optPBE-vdW run on ordered TiBr2I0.5Cl0.5 in Pm (remark: doubtful: the cell and its end members may not have kept one structure) finished: mixing enthalpy with respect to Ama2 TiBr2I and Ama2 TiBr2Cl = -3.675 meV per atom